DFT-LDA predicts that silicon incorporated on the aluminum sublattice (Si_Al) (site 1 of 2) in CdAl2S4 (space group I-4, no. 82) (1 in 10) has a lattice constant a of 5.559 Å, a c lattice constant of 9.789 Å, a mean distance between the dopant and its 4 nearest neighbours of 2.139 Å and a change in average atomic volume of 0.949 %.
DFT (PBE) gives the AgZn3(11-20) surface (space group P-6m2, no. 187) (4.3 Å film) a mean nearest-neighbour (NN) spacing of 2.620 Å, a distance between the top and bottom atomic planes of the slab of 2.877 Å and a minimum interatomic distance of 2.585 Å.